| Compound | Space group | Theory | Result |
|---|---|---|---|
| Sc5ZrNi4 | P4/mmm | r²SCAN | nearest-neighbour Sc–Ni distance 2.72 Å; shortest Zr–Zr distance 3.16 Å |
| ScMg2Co | P4mm, no. 99 | r²SCAN | volume-normalised absorption cross-section of a small spherical particle in water over 400–700 nm 17 μm²/μm³; volume-normalised absorption cross-section of a small spherical particle in water over 700–1350 nm 6.1 μm²/μm³ |